Formula & Symmetry & System & Method & Calculated band gap [eV] \\
\hline
NiSe₄Y₅ & No. 87 & (001) plane strained biaxially by +2.4% & r²SCAN+rVV10 & 0.0 \\
La4FeCuCo2Ge8 & Cm & at 2.5 GPa & vdW-DF2 & 0.0 \\
Ni₃Pt₅ & No. 65 & magnetic moments reversed on every other (100) plane & MS-B86bl & 0.0 \\
Ca6In2O & Fm-3m & +2% biaxial strain in the (110) plane & HSE06 & 0.0 \\